Computed values

Crystal; Space group; Functional; Unscreened intraband plasma energy [eV]; Unscreened plasma energy (minimum over polarisation directions) [eV]; Energy of the lowest-lying plasmon [eV]; Solar absorptance at zero transmittance [%]; Daylight transmission at 10 nm thickness [%]; Hyperbolic spectral bandwidth Δ(ħω) [eV]
LaIrAs; I41md; DFT (r2SCAN); 3.05; 2.69; 14.37; 52; 27; 0.00